First-principles data

low-cristobalite SiO$_2$(101) with 4.9 single silanol groups per square nanometre, reaction O-GaEt2* + O3 → O-GaEt(OOOEt)* (oxidant's insertion; following O-H* + GaEt3 → O-GaEt2* + C2H6; the grafted Ga is bonded to one O and one OH of the surface), 1.63 nm² cell by transition-state theory on RPBE//r²SCAN+rVV10 (remark: not checked against measurements; a barrierless path may exist; a higher saddle may lie on the way; one determinant describes ozone poorly; the saddle covers only a later part of the step) -> log k (base 10, s⁻¹) relative to the beginning of the reaction pathway, T = 100 °C 11.4, log k (base 10, s⁻¹) relative to the beginning of the reaction pathway, T = 200 °C 11.5, log k (base 10, s⁻¹) relative to the beginning of the reaction pathway, T = 300 °C 11.6, log k (base 10, s⁻¹) relative to the beginning of the reaction pathway, T = 400 °C 11.6
SH/H-terminated Ge(100)-(2×1), one SH and one H per dimer, with the SH groups all on one side of the row, etch step (*Ge)2(*GeH)Ge(SH) + HF(g) + HF(g) → (*Ge)(*GeH)GeF(SH) + *GeH + HF(g) (HF breaking the Ge-Ge back bond, with a second HF as the proton's relay), at a site where one Ge atom starts bonded to S at 2.26, Ge at 2.45, Ge at 2.46, Ge at 2.50 Å, 1.28 nm² cell by transition-state theory on HSE06-D3(BJ)//r²SCAN+rVV10 (remark: r2SCAN+rVV10 missed its lab check on barriers) -> log10 of the rate constant (s⁻¹) from the adsorbed state at 25 °C -13.4, log10 of the rate constant (s⁻¹) from the adsorbed state at 250 °C -2.2, log10 of the rate constant (s⁻¹) from the adsorbed state at 600 °C 3.8